DFT results

Formula  Theory  Remark  E_b of the adatom relative to the free atom (negative = bound) [eV]
lone ruthenium adatom on a pseudomorphic Co monolayer film on Cu(100)  PBEsol  the same calculation in r2SCAN+rVV10 missed its lab check on metal adatoms; the adatom is metastable, as it's lower once it enters or rearranges the surface; the added element's arrangement is assumed  -6.613
a single Ru adatom on Ru(0001) with a quarter monolayer of N  PBEsol  the same calculation in r2SCAN+rVV10 missed its lab check on metal adatoms; functionals disagree on its spin; the added element's arrangement is assumed  -5.739